| Compound | Symmetry | Case | Theory | Result |
|---|---|---|---|---|
| ordered BaZr0.5Ti0.5O3 | No. 123 | under uniaxial strain of +2% in the [110] direction, other dimensions fixed | PET-MAD-S 1.6 (machine-learned potential) | total energy per atom referenced to zero strain 5.006 meV/atom; uniaxial normal stress (compression negative) 5.666 GPa |
| TiWCP | No. 160 | +1.2% (10-10) biaxial strain | PET-MAD-S 1.6 (machine-learned potential) | total energy per atom referenced to zero strain 4.406 meV/atom; average in-plane stress (tensile positive) 4.451 GPa |